Q: What does optB88-vdW//rev-vdW-DF2 give for the reaction Rh(CH3C(O)CHC(CH2)O)(CO)2* → Rh(CO)2* + CH3C(O)CHC(CH2)O* on Si-terminated MnP-type RhSi(011) (axes b < a < c) (remark: this method puts whole depositions too far uphill)?
A: The reaction energy at infinite separation of the adsorbed species is -1.02 eV.

Task: estimate the r2SCAN-D4//ωB97X-D3(BJ) result for gaseous Os(OH)3⁻ (singlet, anion of: trihydroxoosmium) (remark: a ground state's spin is unsure).
Answer: singlet-to-triplet electronic energy change 0.10 eV and electronic energy difference E(quintet) − E(singlet) 0.30 eV